First-principles data

Formula, Space group, Case, Theory, Volume per atom [Å3/atom]
ZnLa₂MnO₆, R3̄, -, GGA-PBEsol, 11.6
Ta₆O, C2/m, pressurized to 6 GPa, r2SCAN meta-GGA, 15.9
Ge6SSe2Te3, C2/m, at 1 GPa, PET-OMat-S (machine-learned potential), 24.0
BaGa₂PbO₆, R3̄, -, HSE06 hybrid DFT, 15.5
CaNiCoC₂, I4̄m2, -, r2SCAN meta-GGA, 11.5
BeHg₄Te₅, I4̄, -, optPBE-vdW, 33.9
C₁₄H₁₆N₂S₆, P1̄, pressurized to 4 GPa, rVV10, 9.5
CsRbMgCrH₆, P3m1, ferromagnetic (101̄1) sheets with alternating magnetization, r2SCAN meta-GGA, 16.8